DFT results

Q: What does DFT (r2SCAN) give for CoPS (Pca21) (remark: signs depend on the cell's orientation)?
A: The ions' part of the Pockels coefficient (r33) is -0.35 pm/V, the ions' part of the Pockels coefficient (r23) is 0.27 pm/V, the ions' part of the Pockels coefficient (r42) is 0.03 pm/V, the ions' part of the Pockels coefficient (r13) is 0.05 pm/V and the ions' part of the Pockels coefficient (r51) is -0.04 pm/V.

Task: estimate the DFT (r2SCAN) result for Mg<sub>4</sub>SiS<sub>6</sub> (Cc, no. 9).
Answer: electron Frohlich coupling 1.83, electron polaron binding 62 meV, electron polaron mass 0.56 m_e, hole Frohlich coupling 3.05, hole polaron binding 107 meV and hole polaron mass 2.3 m_e

Task: estimate the r2SCAN+rVV10 result for Ta2O5 (C2/m).
Answer: isochoric specific heat at 298 K 0.300 J/(g K)

Q: What does r2SCAN+U give for YMnCrO6 (P-31c) (remark: has imaginary modes; without LO-TO splitting)?
A: The top optical phonon is 743 cm⁻¹.

Task: estimate the r2SCAN+rVV10 result for SrGa<sub>2</sub>Se<sub>2</sub>S<sub>2</sub> (Cccm, no. 66) (600 K).
Answer: median speed (heat carriers along the best direction) 1.6 km/s and median lifetime (heat carriers along the best direction) 5.3 ps

Task: estimate the HSE06+SOC result for holes in chalcopyrite In<sub>0.5</sub>Al<sub>0.5</sub>As.
Answer: Seebeck coefficient at 600 K (doping 1e+18 per cm³) 580 μV/K, Seebeck coefficient at 600 K (doping 1e+19 per cm³) 384 μV/K, Seebeck coefficient at 600 K (doping 1e+20 per cm³) 204 μV/K and Seebeck coefficient at 600 K (doping 1e+21 per cm³) 86 μV/K

Q: What does r2SCAN and r2SCAN+rVV10 give for TiO(IO<sub>3</sub>)<sub>2</sub> (Cmc2<sub>1</sub>, no. 36) (remark: signs depend on the cell's orientation)?
A: The ions' part of the Pockels coefficient (r33) is 22.2 pm/V, the ions' part of the Pockels coefficient (r13) is 7.09 pm/V, the ions' part of the Pockels coefficient (r51) is 3.42 pm/V, the ions' part of the Pockels coefficient (r23) is 1.90 pm/V and the ions' part of the Pockels coefficient (r42) is 1.04 pm/V.

Task: estimate the DFT (r2SCAN) result for half-Heusler lithium zinc arsenide.
Answer: mean phonon frequency (Li) 330 cm-1, mean phonon frequency (Zn) 132 cm-1 and mean phonon frequency (As) 162 cm-1

Task: estimate the r2SCAN+rVV10 result for Cu2MgSiTe3S (Cm).
Answer: highest phonon frequency 452 cm-1, highest longitudinal phonon frequency at gamma 452 cm-1, mean phonon frequency 175 cm-1, Debye temperature of the mean phonon frequency 336 K, widest phonon gap 57 cm-1 and zero point energy 32.6 meV/atom

Task: estimate the DFT (r2SCAN) result for Nb<sub>3</sub>VS<sub>6</sub> (P6<sub>3</sub>22, no. 182) (remark: without LO-TO splitting).
Answer: top optical phonon 420 cm⁻¹

Task: estimate the r2SCAN+rVV10 result for antiperovskite Sr<sub>3</sub>SnO (Pm-3m, no. 221).
Answer: mean phonon frequency 145 cm-1, Debye temperature of the mean phonon frequency 278 K, widest phonon gap 38 cm-1, zero point energy 27.0 meV/atom and isochoric specific heat at 298 K 0.298 J/(g K)

Task: estimate the r2SCAN+U result for La<sub>2</sub>MnO<sub>6</sub> (C2/c, no. 15) (300 K).
Answer: frequency below which heat is carried in 100 nm grains (50%) 68 cm-1 and frequency below which heat is carried in 100 nm grains (90%) 315 cm-1

Q: What does DFT (r2SCAN) give for anticotunnite dilithium sulfide (300 K)?
A: The cubic forces at classical thermal displacements percent of harmonic is 22, the four phonon percent of heat carrying phonons scattering is 27 and the tunnelling percent of conductivity is 28.

Task: estimate the DFT (r2SCAN) result for MgAlCrS4 (Imma).
Answer: energy of formation -1.32 eV per atom

Task: estimate the DFT (r2SCAN) result for Na2MoO4 (Fd-3m).
Answer: vibrational free energy (50 K) 64 meV/atom, vibrational free energy (100 K) 63 meV/atom, vibrational free energy (200 K) 52 meV/atom, vibrational free energy (298 K) 33 meV/atom, vibrational free energy (600 K) -61 meV/atom and vibrational free energy (1000 K) -241 meV/atom

Q: What does DFT (r2SCAN) give for BiTiSbO<sub>6</sub> (P312, no. 149) (remark: without LO-TO splitting)?
A: The top optical phonon is 666 cm⁻¹.

Q: What does DFT (r2SCAN) give for Mn3Co8Si5 (Pm-3m)?
A: The mean phonon frequency (Mn) is 257 cm-1, the mean phonon frequency (Co) is 234 cm-1 and the mean phonon frequency (Si) is 317 cm-1.

Q: What does r2SCAN+SOC give for holes in Mg<sub>3</sub>Te<sub>2</sub>Se (Cc, no. 9)?
A: The Seebeck coefficient at 300 K (doping 1e+18 per cm³) is 552 μV/K, the Seebeck coefficient at 300 K (doping 1e+19 per cm³) is 358 μV/K, the Seebeck coefficient at 300 K (doping 1e+20 per cm³) is 190 μV/K and the Seebeck coefficient at 300 K (doping 1e+21 per cm³) is 73 μV/K.

Task: estimate the r2SCAN+SOC result for holes in dilithium oxide (Li<sub>2</sub>O) (Fm-3m, no. 225).
Answer: Seebeck coefficient at 600 K (doping 1e+18 per cm³) 829 μV/K, Seebeck coefficient at 600 K (doping 1e+19 per cm³) 630 μV/K, Seebeck coefficient at 600 K (doping 1e+20 per cm³) 433 μV/K and Seebeck coefficient at 600 K (doping 1e+21 per cm³) 240 μV/K

Task: estimate the DFT (r2SCAN) result for alpha-phosphorus(V) nitride (C2/c, no. 15).
Answer: mean on site force constant (P) 827 N/m and mean on site force constant (N) 528 N/m

Q: What does DFT (r2SCAN) give for RbLiS (P4/nmm)?
A: The rms displacement along one axis at 298 K (Rb) is 0.135 Å, the rms displacement along one axis at 298 K (Li) is 0.138 Å and the rms displacement along one axis at 298 K (S) is 0.113 Å.

Q: What does DFT (r2SCAN) give for Pd<sub>5</sub>TlAs (P4/mmm, no. 123)?
A: The resistivity at 300 K (a) is 17 μΩ cm and the resistivity at 300 K (c) is 12 μΩ cm.

Q: What does r2SCAN+SOC give for conduction-band electrons in rock salt lanthanum monoarsenide (Fm-3m, no. 225) (remark: The undoped crystal's own electrons and holes change the coefficient by 10 μV/K or more up to 10¹⁹ per cm³ at 300 K, up to 10²⁰ at 600 K and up to 10²⁰ at 900 K, and the second set's often at heavier doping and lower temperature too. Those values hang on the overlap, and on giving electrons and holes the same relaxation time. r2SCAN can close a real gap. HSE06 gives these bands no gap)?
A: The Seebeck coefficient at 900 K (doping 1e+18 per cm³) is -44 μV/K, the Seebeck coefficient at 900 K (doping 1e+19 per cm³) is -53 μV/K, the Seebeck coefficient at 900 K (doping 1e+20 per cm³) is -106 μV/K and the Seebeck coefficient at 900 K (doping 1e+21 per cm³) is -66 μV/K.

Task: estimate the r2SCAN and HSE06 result for Dy<sub>3</sub>NiGaS<sub>7</sub> (P6<sub>3</sub>, no. 173).
Answer: highest polar longitudinal frequency 406 cm-1